DFT results

orthorhombic IrSi in #62, Cl bound to the Si vacancy, Cl next to 6 Ir and 2 Si, including the vacancy's formation, Cl taken from HCl with release of H2, removed Si referred to the pure element; DFT (r2SCAN) (remark: not checked against measurements); solution energy E$_{sol}$ excluding zero-point energy 4.71 eV; ZPE-corrected solution energy 4.70 eV
excess Rh atom in borophosphosilicate glass with B/Si = 3/14 and P/Si = 2/14, charge 0, mean over cells' lowest sites; DFT (r2SCAN) (remark: not checked against measurements; the glass is a bond-switching model); solution energy with bulk rhodium as the reference state 3.30 eV; solution energy relative to an isolated Rh atom -2.11 eV
V2N in P-31m, interstitial F, most stable site, F next to 6 V and 8 N, F taken from F2 gas; r²SCAN+rVV10 on rescaled r²SCAN geometries (remark: not checked against measurements); solution energy E$_{sol}$ excluding zero-point energy -0.81 eV; solution energy including r2SCAN zero-point energy -0.79 eV
cubic Ni$_3$Si in #221, Al replacing Ni (Al$_{Ni}$); RPBE on r²SCAN geometries (remark: not checked against measurements); dissolution energy of Al with elemental bulk Al and Ni as reference states -0.45 eV
amorphous CaMgSi$_2$O$_6$ network, one triplet O2 molecule, at one cell's lowest site, centred 2.03 Å from the nearest atom of the undisturbed glass, closest contact O to O 2.62 Å; PBE0-D3(BJ) on r²SCAN+rVV10 geometries (remark: not checked against measurements; a learned potential made the glass; bonds of the glass change; the search can miss sites where the gas takes an electron or reacts); dissolution energy (referenced to the free gas, negative if favorable) 0.49 eV
cubic Mo$_3$Si in #223, Nb replacing Mo (Nb$_{Mo}$), rich limits set by the pure elements or spontaneous vacancies, ignoring other compounds; RPBE on r²SCAN geometries (remark: not checked against measurements); dissolution energy of Nb from bulk Nb (Mo-rich) -0.33 eV; dissolution energy of Nb from bulk Nb (Si-rich) -0.74 eV
cubic PtAl$_2$ in #225, In replacing Al (In$_{Al}$); RPBE on r²SCAN geometries (remark: not checked against measurements); dissolution energy of In with elemental bulk In and Al as reference states 0.99 eV
hexagonal HfB$_2$ in #191, Fe replacing B (Fe$_{B}$), rich limits set by the pure elements or spontaneous vacancies, ignoring other compounds; optB86b-vdW on r²SCAN geometries (remark: not checked against measurements; may not be converged with the cell's size); dissolution energy of Fe from bulk Fe (Hf-rich) 2.37 eV; dissolution energy of Fe from bulk Fe (B-rich) 3.93 eV
interstitial metal atom, Cr, in a-SiN:H with hydrogen concentration of 20 at.%, charge +1, Fermi level at mid-gap, mean over cells' lowest sites; DFT (r2SCAN) (remark: not checked against measurements; the glass is a bond-switching model; the guest binds to a flaw of the glass in some cells); solution energy with bulk chromium as the reference state 1.36 eV; solution energy relative to an isolated Cr atom -2.13 eV
Au in Fm-3m, interstitial Cl, most stable site, Cl taken from HCl with release of H2; PBEsol on rescaled r²SCAN geometries (remark: not checked against measurements; the small cell strains the interstitial, raising its energy); solution energy E$_{sol}$ excluding zero-point energy 4.27 eV; solution energy including r2SCAN zero-point energy 4.27 eV
tetragonal TiAl in #123, Br interstitial defect (Br$_{i}$), most stable site, Br next to 2 Al and 4 Ti, host Al displaced off the lattice sites, Br taken from HBr with release of H2; PBEsol on rescaled r²SCAN geometries (remark: not checked against measurements; run without spin, though r2SCAN would give the crystal moments); solution energy E$_{sol}$ excluding zero-point energy 3.75 eV; solution energy including r2SCAN zero-point energy 3.77 eV
hexagonal MoC in #187, Os interstitial defect (Os$_{i}$); PBEsol on r²SCAN geometries (remark: not checked against measurements; it pushes an atom of Mo off its site); E$_{sol}$(Os) vs. bulk Os 9.52 eV